DFT results

compound; case; theory; remark; ⁶⁷Zn Fermi contact coupling constant [MHz]; smallest-magnitude principal value of the ⁶⁷Zn hyperfine tensor [MHz]; ⁶⁷Zn hyperfine tensor eigenvalue of second-largest magnitude [MHz]; largest-magnitude ⁶⁷Zn A-tensor principal component [MHz]
low-density amorphous InGaZnO₄ (4.75 g/cm³); "Zn atom (neighbours O at 1.91, 1.96, 1.96 and 2.19 Å; nearest metal Ga at 2.69 Å; 2.92 Å from the defect) at an O vacancy (charge +1; the missing O was bonded to 1 In, 1 Ga and 2 Zn; nearest metals Zn at 2.1 Å, Ga at 2.2 Å, In at 2.4 Å, Zn at 2.9 Å and Zn at 2.9 Å)"; r²SCAN; "not checked against measurements; a learned potential made the glass; the isotropic part lacks core polarization; this form is never the stable one in HSE06"; 19.4; 18.0; 18.8; 21.2